First-principles data

Ti2PdPt [C2/m] / EAM (force field) / G_Hill 34.88 GPa / aggregate Young's modulus Y (VRH) 97.19 GPa / highest zone-center phonon frequency of the computed cell 280.1 cm^-1 / mixing energy relative to TiPt and TiPd in the Pmma structure 15.00 meV per atom / isotropic Poisson ratio (VRH) 0.393 / longitudinal acoustic velocity (polycrystalline average) 4.438 km/s